DFT results

- orthorhombic RuRhPtAl3 (#38), (010) slab, 8.3 Å thick: PBEsol electronic density of states near the Fermi level (within about 0.2 eV) 0.453 states/eV per atom
- 2H-BaNiO3 (P63/mmc), (11-20) surface, 5.6 Å film: PBEsol ionization potential (IP) 4.44 eV
- orthorhombic Sr2CaAu (#62), (010) slab, 20.6 Å thick: PBEsol work function Φ 2.56 eV
- tetragonal V4Al5 (#139), (001) slab, 7.1 Å thick: PBEsol work function Φ 4.46 eV
- cubic Pt7Cu (#225), Mg_Pt defect (next to 2 Cu and 10 Pt), substitution level 1/28: HISS electronic density of states near the Fermi level (within about 0.4 eV) 0.679 states/eV per atom
- cubic MgRuRhSi (#216), (110) slab, 12.6 Å thick: r2SCAN+SOC (remark: doubtful) electronic density of states near the Fermi level (within about 0.2 eV) 0.479 states/eV per atom
- Sc3FeC4 (Immm), (010) surface, 10.8 Å film: PBEsol electronic density of states near the Fermi level (within about 0.2 eV) 0.538 states/eV per atom, electron spin polarization in an energy window around EF -11.73 %, maximum local spin moment 0.398 Bohr magnetons
- tetragonal WPd5Cu4 (#123), (101) slab, 11.0 Å thick: r2SCAN+SOC work function Φ 4.63 eV
- orthorhombic ZrTi2Pd5 (#44): r2SCAN enthalpy of formation -0.67 eV/atom
- rhombohedral TaVMo2O11 (#160), two-dimensional structure, layer count 1: HSE03 calculated energy band gap 2.39 eV
- orthorhombic Mg2YPd (#63), (001) slab, 4.1 Å thick: PBEsol calculated energy band gap 0.00 eV
- tetragonal YSc2Al (#123), Hf_Y defect, substitution level 1/8: OFR2 (remark: doubtful: it includes the strain energy of another functional's geometry) substitution energy 0.08 eV